La2SnBi4 in I4/mmm / r2SCAN+rVV10 / unscreened plasma frequency: 5.39 eV / RMS Fermi velocity: 7.86 ×10⁵ m/s / resistivity–mean free path product (ρλ): 14.6 ×10⁻¹⁶ Ω m² / lowest free-carrier plasma energy: 3.94 eV / largest principal value of ωp: 5.98 eV / resistivity × MFP along the best axis: 12.0 ×10⁻¹⁶ Ω m²
AgCdO2 in C2/m, No. 12 / DFT-r2SCAN / volume per atom: 13.0 A^3/atom